DFT results

Crystal, Space group, Method, Calculated band gap [eV]
ScZr2Br2Cl5, C2, HSE06, 0.40